First-principles data

Compound & Space group & System & Functional & Remark & Result \\
\hline
Cr & Pm$\bar{3}$n, cubic & point defect Hf$_{Cr}$ (14-fold site), 1 in 32 & r²SCAN & - & a 4.546 Å; mean dopant-site bond length (CN = 14) 2.709 Å; per-atom volume change ΔV/V$_0$ 2.524 % \\
MgCd$_5$S$_6$ & P3m1, trigonal & - & DD-r2SCANH & - & calculated largest E$_g$ near the Fermi energy 3.006 eV; calculated energy gap between occupied and unoccupied states 3.006 eV \\
(11$\bar{2}$0) BaLa$_2$Co surface & P$\bar{3}$m1, trigonal & 10.1 Å film & LDA & - & electronic density of states near the Fermi level (within about 0.2 eV) 1.336 states/eV per atom \\
(001) Sc$_2$ZrN$_3$ surface & Immm, orthorhombic & 19.1 Å film & r2SCAN+D3(BJ) & - & calculated energy gap 0.00 eV \\
Ti$_4$Ru$_5$Sn & P4/mmm, tetragonal & - & HSE & - & calculated energy gap 0.00 eV \\
Sn$_6$SiO$_8$ & I$\bar{4}$m2, tetragonal & point defect W$_{Sn}$, 1 in 12 & HSE & doubtful: it includes the strain energy of another functional's geometry & ΔE$_{sub}$ 3.91 eV \\
ThNAt & P4/nmm, tetragonal & - & r2SCAN+D3(BJ) & - & hole effective mass (harmonic mean over directions) 0.443 m0 \\
(100) HfFeP surface & Pnma, orthorhombic & 6.2 Å film & GGA-PBEsol & - & vacuum work function 4.72 eV \\